compound	symmetry	functional	result
Y-Rh-Ga compound YRh₂Ga₂	#129	r²SCAN	average Bader charge of Y 1.83 e; average Bader charge of Rh -1.12 e; average Bader charge of Ga 0.21 e
LiBaNpTe₃ (lithium barium neptunium telluride)	#63	r²SCAN+rVV10	average Bader charge of Li 0.87 e; average Bader charge of Ba 1.43 e; average Bader charge of Np 1.66 e; average Bader charge of Te -1.32 e
C₁₃H₁₅NO₄Zn	#2	r²SCAN+rVV10	average Bader charge of N -1.36 e; average Bader charge of H 0.09 e; average Bader charge of Zn 1.38 e; average Bader charge of C 0.28 e; average Bader charge of O -1.25 e
CaCu5-type LaNi5	P6/mmm	r²SCAN	average Bader charge of La 1.44 e; average Bader charge of Ni -0.29 e
Ba-Au-Ga compound BaAuGa	#187	r²SCAN	average Bader charge of Ba 1.28 e; average Bader charge of Au -1.11 e; average Bader charge of Ga -0.17 e
Cu-Ag compound Cu₇Ag	#65	r²SCAN	average Bader charge of Cu 0.02 e; average Bader charge of Ag -0.12 e
CaSn2F6	C2/c	r²SCAN	average Bader charge of Ca 1.71 e; average Bader charge of Sn 1.56 e; average Bader charge of F -0.80 e
BiP₃O₉	#14	r²SCAN	average Bader charge of Bi 2.26 e; average Bader charge of P 3.89 e; average Bader charge of O -1.55 e
Tl₆SeO₁₂	#148	r²SCAN	average Bader charge of Tl 1.67 e; average Bader charge of Se 2.80 e; average Bader charge of O -1.07 e
Th3P4-type La₃Te₄	-	r²SCAN+rVV10	average Bader charge of La 1.63 e; average Bader charge of Te -1.22 e
sodalite-type Ca₄Al₆WO₁₆	#217	r²SCAN	average Bader charge of Ca 1.65 e; average Bader charge of Al 2.57 e; average Bader charge of W 2.91 e; average Bader charge of O -1.56 e
Sr₂MnO₄ (strontium manganese oxide)	#14	r²SCAN+U	average Bader charge of Sr 1.62 e; average Bader charge of Mn 1.80 e; average Bader charge of O -1.26 e
V₄InC₃ (vanadium indium carbide)	#194	r²SCAN	average Bader charge of V 1.39 e; average Bader charge of In -0.47 e; average Bader charge of C -1.69 e
C14H13BN6ORuS	P-1	r²SCAN+rVV10	average Bader charge of Ru 1.12 e; average Bader charge of B 2.20 e; average Bader charge of C 0.21 e; average Bader charge of O -1.23 e; average Bader charge of N -0.93 e; average Bader charge of H 0.03 e
Sc-Au compound ScAu₃	#139	r²SCAN	average Bader charge of Sc 1.73 e; average Bader charge of Au -0.58 e
CoNi3Si2	Ibam	r²SCAN	average Bader charge of Co -0.48 e; average Bader charge of Ni -0.18 e; average Bader charge of Si 0.52 e
MnAl₂Br₂Cl₆	#12	r²SCAN+U+rVV10	average Bader charge of Mn 1.43 e; average Bader charge of Al 2.43 e; average Bader charge of Br -0.75 e; average Bader charge of Cl -0.80 e
CrV(PO₄)₂F₂	#2	r²SCAN+U	average Bader charge of Cr 2.05 e; average Bader charge of V 2.52 e; average Bader charge of P 3.90 e; average Bader charge of O -1.38 e; average Bader charge of F -0.66 e
SrPdSn₂Si (strontium palladium tin silicide)	#107	r²SCAN	average Bader charge of Sr 1.41 e; average Bader charge of Pd -1.01 e; average Bader charge of Sn 0.02 e; average Bader charge of Si -0.43 e
LiMnInI4	P21/m	r²SCAN+U+rVV10	average Bader charge of Li 0.90 e; average Bader charge of Mn 1.16 e; average Bader charge of In 0.68 e; average Bader charge of I -0.68 e
Li₂MgFeF₆ (lithium magnesium iron fluoride)	#1	r²SCAN+U	average Bader charge of Li 0.92 e; average Bader charge of Mg 1.79 e; average Bader charge of Fe 1.60 e; average Bader charge of F -0.87 e
C₁₅H₁₅Cl₂N₅OPd	#2	r²SCAN+rVV10	average Bader charge of Pd 0.77 e; average Bader charge of C 0.35 e; average Bader charge of O -1.21 e; average Bader charge of N -1.10 e; average Bader charge of H 0.13 e; average Bader charge of Cl -0.56 e
Zr₄InC₂ (zirconium indium carbide)	#166	r²SCAN	average Bader charge of Zr 1.35 e; average Bader charge of In -0.96 e; average Bader charge of C -2.21 e
Y₂Cu₂Si (yttrium copper silicide)	#15	r²SCAN	average Bader charge of Y 1.55 e; average Bader charge of Cu -1.01 e; average Bader charge of Si -1.08 e
Mg-Nb-Ir compound Mg₂NbIr₃	#65	r²SCAN	average Bader charge of Mg 1.62 e; average Bader charge of Nb 1.60 e; average Bader charge of Ir -1.61 e
SrLa₂GeN	#123	r²SCAN+rVV10	average Bader charge of Sr 1.29 e; average Bader charge of La 1.35 e; average Bader charge of Ge -2.12 e; average Bader charge of N -1.87 e
CuZn₂Cl₆ (copper zinc chloride)	#15	r²SCAN+U+rVV10	average Bader charge of Cu 1.02 e; average Bader charge of Zn 1.18 e; average Bader charge of Cl -0.56 e
Ba₂SnS₄ (barium tin sulfide)	#40	r²SCAN+rVV10	average Bader charge of Ba 1.51 e; average Bader charge of Sn 1.55 e; average Bader charge of S -1.14 e
Ir2CuSn	Fm-3m	r²SCAN	average Bader charge of Ir -0.72 e; average Bader charge of Cu 0.34 e; average Bader charge of Sn 1.10 e
Fe3ZnAl4	P4/mmm	r²SCAN	average Bader charge of Fe -1.03 e; average Bader charge of Zn -0.61 e; average Bader charge of Al 0.92 e
NbNi₁₅Sb₄ (niobium nickel antimonide)	#123	r²SCAN	average Bader charge of Nb 1.28 e; average Bader charge of Ni -0.16 e; average Bader charge of Sb 0.27 e
C₂₀H₂₂N₄O₆S₂	#2	r²SCAN+rVV10	average Bader charge of C 0.22 e; average Bader charge of H 0.15 e; average Bader charge of O -1.28 e; average Bader charge of N -0.61 e; average Bader charge of S 1.26 e